a-GaZnO (Ga:Zn = 5:1), Ga atom (neighbours O at 1.83, 1.83, 1.86 and 1.88 Å; nearest metal Ga at 3.14 Å; 4.22 Å from the defect) at an O vacancy (charge +1; the missing O was bonded to 3 Ga; nearest metals Ga at 1.9 Å, Ga at 2.1 Å, Ga at 2.9 Å, Ga at 3.0 Å and Zn at 3.5 Å)
functional: HSE06 on r2SCAN geometries
remark: not checked against measurements; a learned potential made the glass; this method's Ga and In couplings were 30 to 70% too small in two measured radicals; the isotropic part lacks core polarization; this form is never the stable one in HSE06
isotropic ⁶⁹Ga hyperfine coupling: 43.6 MHz
principal ⁶⁹Ga hyperfine value (smallest in size): 41.7 MHz
principal ⁶⁹Ga hyperfine value (middle in size): 41.8 MHz
principal ⁶⁹Ga hyperfine value (largest in size): 47.4 MHz

α-cristobalite SiO2(101) with a single-silanol density of 4.9 nm⁻², band of the C-C stretch of CH2 bonded to C and N (2 modes per cell) at the reacting site after the step O-H* + SiMe3(NC4H8) → O-SiMe2(NC4H8)* + CH4, in-plane cell area of 1.6 nm²
functional: r2SCAN+rVV10
remark: such values missed their lab check in r2SCAN+rVV10; the product may have lower forms
harmonic wavenumber (intensity-weighted mean): 974 cm-1

amorphous In-Ga-Zn-O (In:Ga:Zn = 10:1:1), 6 Zn atoms, quenched sample no. 7, free of defects
functional: r²SCAN
remark: not checked against measurements; a learned potential made the glass
standard deviation over atoms of the initial-state Zn 1s shift: 0.31 eV
lowest initial-state Zn 1s binding-energy shift (relative to their mean): -0.43 eV
highest initial-state Zn 1s binding-energy shift (relative to their mean): 0.42 eV

clean monoclinic HfO2(001) slab, surface Hf atom (bonded to 5 O, and to O of the adsorbate; 0.8 Å below the adsorbate-free surface's top heavy atom; one of 2 alike) beside intact adsorbed Si(OEt)4, adsorbed at a surface density of 0.95 × 10¹⁴ per cm²
functional: HSE06 ΔSCF on r2SCAN+rVV10 geometries
remark: its lab check passed, but had no case like this; the surface is metastable, as it has a lower form; partly dissociated, with a bond stretched by over 18%; its calibration, in a metal, may not carry over; at best metastable, as a reacted form is lower; less sure for a transition metal in a compound
core-level Hf 4f7/2 binding energy (from the vacuum level of the adsorbate-free surface, calibrated to one measured line): 22.14 eV

TiSi (titanium silicide) (space group #62), Ti randomly substituted for Si, 12.0 per 100 lattice sites, i.e. 24% of the Si sublattice, ferromagnetic initialization
functional: LDA on PBEsol geometries
remark: the lattice partly rebuilt itself on relaxing; a cell changed shape, which a film might not allow; relaxed without spin
density of states at the Fermi level: 0.82 states/(eV atom)

Ru(0001), with a quarter layer of O in hcp hollows (2×2), I atom (bonded to Si, and to Ru of the surface; one of 3 alike) of intact adsorbed SiI4, coverage 0.99 per nm²
functional: PBEsol ΔSCF on r2SCAN+rVV10 geometries
remark: its lab check passed, but had no case like this; at best metastable, as a reacted form is lower
core-level I 3d5/2 binding energy (from the Fermi level, calibrated to one measured line): 619.73 eV

rutile O2Ti (space group #136), manganese on the titanium site, charge -2, spin 5/2, about D2h symmetry
functional: DD-PBE0 on HSE06 geometries
net spin on all the Mn atoms: 4.42 electrons
net spin on all the O atoms: 0.22 electrons
net spin on all the Ti atoms: 0.36 electrons

initially clean W(110) with 10.6 H atoms added per nm², recoil ejection of H from the surface, primary knock-on atom H in the topmost position, 3 H–W bonds to the slab, directed along the normal toward vacuum, 0.85 nm² cell, 0 K
functional: r²SCAN
remark: this method missed its lab check on differences between elements' cohesive energies
frozen-atom removal energy (to take neutral H far away with every atom frozen): 3.24 eV

gaseous Ni(O2CH)2, name: bis(formato)nickel
functional: CCSD(T)//ωB97X-D3(BJ)
remark: not checked against measurements
anion vertical detachment energy: 2.42 eV

wurtzite AlN (space group #186), sulfur on the nitrogen site paired with a nitrogen monovacancy, charge +1, spin 1/2, about C1 symmetry, nucleus: Al with 4 N at 1.88 to 1.89 Å, 6.02 Å from the atom with the most spin
functional: r2SCAN on HSE06 geometries
quadrupole coupling eQVzz/h of ²⁷Al: 2.28 MHz
net spin on the atom (in its Voronoi cell): 0.007 electrons

ZrO2 (polar orthorhombic Pca2₁) doped with Ba on 6.25% of the cation sublattice and charge-balanced by vacancies on 3.12% of O sites, epitaxial constraint: polar phase (111), biaxial strain -2%, orientation of lowest energy for this phase, 1 SQS, Zr30Ba2O62
functional: LDA
remark: not checked against measurements
shortest edge of the pseudocubic cell: 4.970 Å
middle edge of the pseudocubic cell: 5.048 Å
longest edge of the pseudocubic cell: 5.218 Å

tetragonal O3SrTi (space group #140), fluorine on the oxygen site paired with magnesium on the titanium site, charge 0, spin 1/2, on the O site with 4 Sr and 2 Ti at a mean 2.49 Å, about C1 symmetry, nucleus: F with 1 Mg at 2.02 Å, 1 Ti at 2.13 Å and 2 Sr at 2.63 Å, part of the defect, 2.84 Å from the atom with the most spin
functional: PBEsol on HSE06 geometries
remark: this charge is never the stable one; some of the distortion may be the host's own; in a test radical the isotropic part was over 25% off the all-electron value
isotropic ¹⁹F hyperfine coupling a: -5.57 MHz
axial ¹⁹F hyperfine coupling b (A∥ = a + 2b): 1.08 MHz